compound & space group & case & functional & remark & offset ΔQ of the potential energy curve minima for charge states +4 and +3 [amu^½ Å] & ΔR_max between charge states +4 and +3 [angstrom] \\
\hline
monoclinic HfO2 & P21/c & interstitial C, net spin 0 μB at charge +4 and 1 μB at charge +3, in a metastable form at charge +3 & DD-r²SCAN & one charge is never the lowest (negative U) & 3.25 & 0.17 \\